surface reaction MoCl(ads) → Mo(ads) + Cl(ads) on Mo(321) / rev-vdW-DF2 (remark: this method puts whole depositions too far uphill) / reaction energy E_rxn, non-interacting separate adsorbates -0.07 eV
CH3CCHCCH2* → CH2CCHCCH2* + H* on Al/Ni-terminated NiAl(110) / r²SCAN+rVV10//rev-vdW-DF2 (remark: not checked against measurements) / reaction energy E_rxn, non-interacting separate adsorbates 0.03 eV
reaction H2* → 2 H* on Ru(0001) precovered with 0.6 cymene per nm², 1.59 nm² cell, cymene: p-cymene / optB88-vdW//rev-vdW-DF2 (remark: not checked against measurements) / reaction energy E_rxn, non-interacting separate adsorbates -0.61 eV
amorphous Si3N4 with 4.3×10¹⁴ cm⁻² NH2 and 4.3×10¹⁴ cm⁻² NH, reaction Ru(tmm)(CO)3 → Ru(tmm)(CO)2* + CO (Ru(tmm)(CO)3 = tricarbonyl(trimethylenemethane)ruthenium) at a full inhibitor layer of acetylacetone (enol) (bound by Hacac + NH2* → C5H7O2* + NH3; 3.4 per nm²), less one molecule per cell,, surface cell area 1.16 nm² / ωB97M-V//r²SCAN+rVV10 (remark: not checked against measurements; its edge-sharing tetrahedra may be unusually reactive; one patch of a glass that a learned potential made; the slab has a lower form) / reaction energy with the products still adsorbed, referenced to the separated reactants 0.87 eV / reaction energy between isolated reactants and isolated products 1.06 eV
CH3C(O)CHCCH2* decomposition to CH3CO* + CH2CCH* on an Si-terminated IrSi(011) slab with axes labelled so that b < a < c / RPBE//rev-vdW-DF2 (remark: not checked against measurements) / reaction energy E_rxn, non-interacting separate adsorbates 0.41 eV
reaction AlCl2I(a) → AlCl2(a) + I(a) on Al-terminated γ-TiAl(110) / optB88-vdW//rev-vdW-DF2 (remark: this method puts whole depositions too far uphill) / reaction energy E_rxn, non-interacting separate adsorbates 0.04 eV
uncovered Cu(111) surface, etch step CCl4(g) → CCl3 (on 3 Cu) + Cl (on 3 Cu), where the CCl3 is held only through its Cl, with no bond from its C to the surface (CCl4 breaking its C-Cl bond), 0.88 nm² supercell / RPBE//r²SCAN+rVV10 (remark: not checked against measurements; a far lower form of the product probably exists) / E(product) − E(separated reactants) 0.23 eV
the reaction W(CH3)5* → W(CH3)4* + CH3* on W(110) / r²SCAN+rVV10//rev-vdW-DF2 (remark: this method puts whole depositions too far uphill) / reaction energy E_rxn, non-interacting separate adsorbates -0.83 eV
a-SiO2 (4.1 OH/nm²), reaction [C2H3O2]* + Hf(MeCp)2Me2 → Me* + [C2H3O2]Hf(MeCp)2Me (Hf(MeCp)2Me2 = dimethylbis(methylcyclopentadienyl)hafnium) at a full inhibitor layer of acetic acid (bound by AcOH + OH* → C2H3O2* + H2O; 3.4 per nm²), surface cell area 1.45 nm² / r²SCAN+rVV10 (remark: not checked against measurements; one patch of a glass that a learned potential made; the slab has a lower form) / reaction energy with the products still adsorbed, referenced to the separated reactants -1.37 eV
the reaction CH2F2* → CHF2* + H* on Rh(111) / optB88-vdW//rev-vdW-DF2 (remark: not checked against measurements) / reaction energy E_rxn, non-interacting separate adsorbates -0.17 eV
CH3CHCH* → CH2CHCH* + H* on Al/Rh-terminated RhAl(110) / RPBE//rev-vdW-DF2 (remark: not checked against measurements) / reaction energy E_rxn, non-interacting separate adsorbates 0.49 eV
dissociation of adsorbed H2 into 2 H adatoms on Ir(111) at an acetylacetonate coverage of 3.1 nm⁻², 1.61 nm² cell, acac: acetylacetonate / optB88-vdW//rev-vdW-DF2 (remark: not checked against measurements; an adsorbed state may be short-lived; only a state on top of the layer, and a chemisorbed one may have been missed; it may split as it lands; the layer rearranges into a lower form than its reference; the layer has a lower arrangement that the search missed; the search may have missed a lower arrangement of the layer) / reaction energy E_rxn, non-interacting separate adsorbates -0.53 eV